DFT results

When orthorhombic O$_4$SnZr (space group Cmmm, #65) is calculated with r2SCAN meta-GGA, the calculated Kane energy at the minimum direct band gap is 0.00 eV.
We ran r²SCAN, from the optical spectrum on MnNiAs (space group Pnma) and found that its Drude plasma frequency is 3.05 eV.
When beta-Li$_3$O$_4$Ta is calculated with r2SCAN meta-GGA, the lattice thermal conductivity along the most conductive direction at 300 K (BTE, r2SCAN) is 3.05 W m⁻¹ K⁻¹.
We ran r2SCAN meta-GGA on orthorhombic BaMgO$_5$Y$_2$ (space group Immm, #71) and found that its lattice thermal conductivity along the a axis at 300 K from the Boltzmann transport equation with r2SCAN is 4.70 W m⁻¹ K⁻¹, its BTE-calculated b-direction phonon thermal conductivity κ$_{ph}$ at 300 K in r2SCAN is 3.95 W m⁻¹ K⁻¹, its κ$_L$ along c at 300 K (r2SCAN-BTE) is 3.12 W m⁻¹ K⁻¹, its phonon MFP at 50% of cumulative κ$_L$ at 300 K from the Boltzmann transport equation with r2SCAN is 6.1 nm, its average lattice thermal conductivity κ$_L$ at 300 K without isotope scattering (Boltzmann transport equation, r2SCAN) is 3.95 W m⁻¹ K⁻¹ and its r2SCAN BTE 4ph share of heat-carrying phonon scattering at T = 300 K is 10.4 %.
We ran r2SCAN meta-GGA on orthorhombic CHf$_3$Pt (space group Cmcm, #63) and found that its cell volume per atom is 17.0 A^3/atom.
When orthorhombic Al$_2$Mo$_3$Si$_4$ (space group C222, #21) (spin-orbit: if heavy) is calculated with r²SCAN with the coupling to phonons, the electronic heat capacity coefficient calculated with r2SCAN, after any correction for spin-orbit interaction is 14.45 mJ/(mol K²).
When Y2PtSi (space group Amm2) is calculated with r2SCAN meta-GGA, the √⟨v_F²⟩ is 3.59 10⁵ m/s, the intraband plasma frequency for a-axis polarisation is 2.80 eV, the ħω_p,b is 3.70 eV and the ω$_p$,c is 1.52 eV.
When Ho6OsO12 (space group R-3) (gap: own, wavelength: 193, period: 100, width: 30, height: 150) is calculated with Meep, on r²SCAN with the gap of VASP's r²SCAN, the ER of the wire-grid polarizer (WGP) at 193 nm is 14.7 dB and the WGP transmittance at 193 nm is 36 %.
We ran perturbation theory (r²SCAN) on cubic Cd$_3$HgSe$_4$ (space group P-43m, #215) and found that its high-frequency dielectric constant ε$_∞$ used in the AMSET calculation is 7.8.
Experiment gives NbCrSi (P-62m) a density of 6.6 g/cm³ (Fe2P type, direct density measurement). When NbCrSi (space group P-62m) is calculated with r2SCAN meta-GGA, the volumetric mass density is 6.52 g/cm^3, the energy above the lowest-energy combination of other phases is 29 meV per atom, the cohesive energy per atom is 5.33 eV atom⁻¹ and the D(E$_F$) is 0.48 per eV per atom.
When tetragonal Ca$_2$CuFeO$_3$Se (space group P4/nmm, #129) is calculated with r2SCAN meta-GGA, the E$_f$ is -2.07 eV atom⁻¹.
When Zr3GeO8 (space group I-42m) is calculated with DD-r²SCANH with spin-orbit coupling, the calculated energy gap is 6.48 eV.